Within r²SCAN on r²SCAN+rVV10 geometries, reacted CF2 (turned into CHF2 (with H from the slab, on Ru)) on H_fcc/Ru(0001) at θ_H = 1 (adsorbate coverage of 0.99 per nm²) (remark: other products may be lower) is found to have a work function Φ of the adsorbate/substrate system of 5.24 eV.